DFT results

Q: What does HSE06-D3(BJ)//r²SCAN+rVV10 give for the reaction HexSH → C6H13S* + H* (by S-H scission, opening one of the surface's Si-O bonds; HexSH = hexanethiol) on non-crystalline SiO₂ with 4.1 surface OH groups per square nanometer (in-plane cell area 1.45 nm²) (remark: r2SCAN+rVV10 missed its lab check on barriers; a lower path may exist; one patch of a glass that a learned potential made; the saddle covers only part of the step; the slab has a lower form)?
A: The surface reaction barrier starting from the adsorbed state is 1.73 eV and the TS energy relative to separated reactants is 0.57 eV.

Q: What does r²SCAN+rVV10 give for the reaction RuO4 → RuO4* (between the inhibitors) at a full inhibitor layer of benzotriazole (bound by benzotriazole → C6H4N3* + ½ H2; 5.0 per nm²) on bare (100) face of TiN (in-plane cell area 1.78 nm²) (remark: not checked against measurements; the adsorbed precursor is ionized, so this holds only at about one per cell; the top may be a constrained point on the way into the layer)?
A: The surface reaction barrier starting from the adsorbed state is 2.80 eV.

Q: What does HSE06-D3(BJ)//r²SCAN+rVV10 give for the reaction Si-H* + Mo(NMe2)4 → Si-Mo(NMe2)3* + HNMe2 (Mo(NMe2)4 = tetrakis(dimethylamido)molybdenum) on Si(100)-(2×1), with one H on each dimer atom (1.18 nm² cell) (remark: r2SCAN+rVV10 missed its lab check on barriers; a higher saddle may lie on the way; an electron probably moves on adsorption)?
A: The surface reaction barrier starting from the adsorbed state is 0.67 eV.

Task: estimate the HSE06-D3(BJ)//r²SCAN+rVV10 result for the etch step (*Ge)(*GeH)(*Si)Si(OH) + HF(g) + H2O(g) → (*GeH)(*Si)SiF(OH) + *GeH + H2O(g) (HF breaking the Si-Ge back bond, with H2O as the proton's relay) on Si0.5Ge0.5(100), with OH on each dimer's Si and H on its Ge, on alternate sides of the row (at the Si that starts bonded to O at 1.66, Si at 2.36, Ge at 2.39 and Ge at 2.47 Å, whose 2.39 Å bond breaks, 1.22 nm² cell) (remark: r2SCAN+rVV10 missed its lab check on barriers; one random arrangement of the alloy).
Answer: E_act (adsorbed reactants → TS) 2.18 eV, barrier height relative to the separated reactants 0.97 eV and backward barrier from the surface-bound products 1.96 eV